Simulation summary

* OH-terminated β-Ga₂O₃(010) with 5.8 terminal OH/nm² plus 5.8 bridging OH/nm², reaction O-GaEt2* + O3 → O-GaEt(CH2CH2-OOOH)* (oxidant's insertion; following O-H* + GaEt3 → O-GaEt2* + C2H6; the grafted Ga is bonded to one O and one OH of the surface), 1.37 nm² surface cell: r2SCAN+rVV10 (remark: an electron probably moves on adsorption; the surface has already gained unpaired spins) zero-point energy correction to the activation energy from the adsorbed state -0.15 eV, change in zero-point energy on adsorption, before reaction 0.05 eV
* monoclinic ZrO₂ in P2₁/c, complex of Ti replacing Zr and Ca replacing Zr (TiZr–CaZr), charge -1, spin 1/2, about C1 symmetry, nucleus: Ca with 7 O at 2.20 to 2.56 Å, part of the defect, 4.54 Å from the atom with the most spin: DD-PBE0 on HSE06 geometries (remark: this charge is never the stable one) eQV_zz/h for ⁴³Ca -4.67 MHz, Voronoi spin population of the atom 0.006 electrons
* Re in P63/mmc, in tension along [2-1-10], other stresses relaxed: r²SCAN (remark: in r2SCAN the structure is unstable, or nearly so, even before it's strained) Young's modulus E in the linear elastic regime 479 GPa
* (101) surface of α-cristobalite SiO₂ with 4.9 Q³ silanols/nm², band of the symmetric Si-C stretch of CH3 bonded to Si (mixed with the symmetric Si-O stretch of O bonded to two Si; one mode per cell) at the reacting site before the step O-SiMe3* + [AlMe2(OiPr)]2 → O-Al2Me3(OiPr)2* + SiMe4 (earlier: SiMe3(NMe2) binds at O-H and loses NMe2 as HNMe2), cell area 1.6 nm²: rev-vdW-DF2 (remark: such values missed their lab check in r2SCAN+rVV10; less sure, as it couples to atoms that were held) wave number (harmonic) 579 cm^-1
* zeta-Nb₂O₅, Fe at an interstitial site (Feᵢ): r²SCAN (remark: a lower state may be missing) Fe local moment for q = +3 (PAW sphere) 4.03 μB, Fe local moment for q = +2 (PAW sphere) 3.64 μB, Fe local moment for q = +1 (PAW sphere) 3.37 μB, Fe local moment for q = 0 (PAW sphere) 3.22 μB
* ordered Hf₀.₅Zr₀.₅O₂ in Pc, complex of Sr replacing Hf and C replacing O (SrHf–CO), polar orthorhombic phase, Hf and Zr in alternate (001) planes, charge -1, spin 1/2, on the O site with 2 Hf and 1 Zr at a mean 2.11 Å, about C1 symmetry, nucleus: O with 2 Hf at 2.13 to 2.28 Å and 2 Zr at 2.18 to 2.20 Å, 2.62 Å from the atom with the most spin: HSE isotropic ¹⁷O hyperfine constant A_iso -14.7 MHz, electron–nuclear dipolar coupling constant T for ¹⁷O (A∥ = A_iso + 2T) -4.30 MHz, ¹⁷O CQ -1.32 MHz, asymmetry parameter of the electric-field-gradient (EFG) tensor 0.81, Voronoi spin population of the atom 0.028 electrons, s-projected spin magnetization within the atom's PAW sphere 0.002 electrons
* amorphous InGaZnO₄ with a low mass density of 4.75 g cm⁻³, In atom (with a share of the trapped electrons; neighbours O at 2.13, 2.14, 2.14, 2.19 and 2.38 Å; nearest metal Zn at 2.88 Å; 2.39 Å from the defect) at an O vacancy holding one H (charge -1; as H on metal; the missing O was bonded to 2 In, 1 Ga and 1 Zn; nearest metals In at 1.7 Å, Ga at 2.0 Å, In at 2.4 Å, Zn at 2.7 Å and Zn at 3.4 Å): HSE06 ΔSCF on r2SCAN geometries (remark: not checked against measurements; a learned potential made the glass; it may ionize in a larger cell; metals trap two of the electrons, and in HSE06 such forms are almost never as stable as charge +1; without the cell's charged background, about 0.2 eV higher per unit of positive charge) In 3d core-level binding energy shift relative to the In average in the defect-free film -0.56 eV
* hydroxylated (0001) surface of wurtzite ZnO with 5.6 bridging OH groups per nm², surface Zn atom (bonded to 4 O; 1.3 Å below the adsorbate-free surface's top heavy atom; one of 3 alike) beside intact adsorbed Hf(NMe2)4, adsorbed at a surface density of 0.92 × 10¹⁴ per cm²: PBEsol ΔSCF on r2SCAN+rVV10 geometries (remark: its lab check passed, but had no case like this; the slab has an unscreened polarization field; the slab's own field lowers the top's lines by roughly 0.2 eV against the substrate's; a bond of the surface opens; less sure, as electrons probably drifted into a level that the hole pulls down) ΔBE(Zn 2p3/2) vs. the substrate peak 0.40 eV
* reaction Ru(cymene)(tmm)* → Ru(CH2C(CH)CH2)(cymene)* + H* on Ru(0001) precovered with 1.9 tmm per nm², 1.59 nm² cell, cymene: p-cymene, tmm: trimethylenemethane: RPBE//rev-vdW-DF2 (remark: the barrier may be too low, as DFT didn't follow the whole path; any barrier to entering the layer is left out) ETS relative to the gas-phase reactant 2.39 eV
* cubic BN (boron nitride) in F-43m, substitutional zinc on the boron site, charge 0, spin 1/2, about C3v symmetry, nucleus: B with 4 N at 1.50 to 1.58 Å, 3.19 Å from the atom with the most spin, mean of 6 alike: HSE (remark: in a test radical the isotropic part was over 25% off the all-electron value) A(¹¹B) principal value (smallest in magnitude) -1.36 MHz, ¹¹B principal hyperfine component A2 (intermediate in magnitude) -2.30 MHz, largest-magnitude principal value of the ¹¹B hyperfine tensor -2.87 MHz, core spin-polarisation contribution to the ¹¹B Fermi contact term 0.15 MHz
* Si0.5Ge0.5(100), with OH on each dimer's Si and H on its Ge, on alternate sides of the row, surface O atom (bonded to Si, and to Hf of the adsorbate; level with the adsorbate-free surface's top heavy atom) beside reacted Hf(NMe2)4 (turned into C8H25HfN4 (with H from the slab, on O)), coverage 0.82 per nm²: r2SCAN+rVV10 (remark: one random arrangement of the alloy; other products may be lower) r(O-Si) 1.62 Å, O–Hf bond length to the adsorbate 1.98 Å
* zinc-blende GaAs in F4̄3m, W at an interstitial site (Wᵢ), charge +3, spin 3/2, about Td symmetry, nucleus: W with 4 Ga at 2.69 to 2.70 Å and 6 As at 2.80 to 2.81 Å, part of the defect and with the most spin: r2SCAN on HSE06 geometries Voronoi spin population of the atom 2.022 electrons
* hydroxylated SnO₂(110) surface of rutile carrying 4.7 terminal plus 4.7 bridging OH per nm², surface O atom (bonded to H and Sn, and to Al of the adsorbate; donating an H bond to O; 0.1 Å above the adsorbate-free surface's top heavy atom) beside the adsorbed product of the step O-H* + AlMe3 → O-AlMe2* + CH4, adsorbed at a surface density of 0.78 × 10¹⁴ per cm²: r2SCAN on r2SCAN+rVV10 geometries (remark: the product may have lower forms) Q_Bader of O (ground state) -1.40 e, Bader charge of O with the core hole (hole charge included) -0.87 e
* non-crystalline In-Ga oxide of metal composition In:Ga = 1:5, Ga atom (with a share of the trapped electrons; neighbours O at 1.88, 1.96, 2.02 and 2.06 Å; nearest metal Ga at 2.63 Å; 1.71 Å from the defect) at an O vacancy (charge 0; the missing O was bonded to 3 Ga; nearest metals Ga at 1.5 Å, Ga at 1.7 Å, Ga at 1.9 Å, Ga at 3.6 Å and Ga at 3.6 Å): r²SCAN (remark: such values missed their lab check; a learned potential made the glass) ⁷¹Ga quadrupole coupling constant (C_Q) -14.9 MHz, EFG tensor asymmetry 0.56
* CH₃CHI(ads) on O-precovered Mo(110) with an O areal density of 10.7 × 10^14 cm⁻², surface cell area 1.12 nm²: optB88-vdW//rev-vdW-DF2 (remark: the same calculation in rev-vdW-DF2 missed its lab check on clean surfaces; the layer rearranges into a higher form than its reference, and a lower one may exist; an adsorbed state may be short-lived; the layer has a lower arrangement that the search missed) formation energy referenced to gas-phase CH₄, HI and H₂ 0.84 eV
* HfC in Fm3̄m, cleavage along the (100) plane, cleaved between atomic layers 2.32 Å apart, each surface terminated by both Hf and C: r²SCAN tensile stress across the cleavage plane when rigidly opened by 0.15 Å 19.4 GPa, tensile stress across the cleavage plane when rigidly opened by 0.3 Å 28.0 GPa, tensile stress across the cleavage plane when rigidly opened by 0.45 Å 30.4 GPa, tensile stress across the cleavage plane when rigidly opened by 0.6 Å 29.4 GPa, tensile stress across the cleavage plane when rigidly opened by 0.8 Å 25.6 GPa, tensile stress across the cleavage plane when rigidly opened by 1.05 Å 19.7 GPa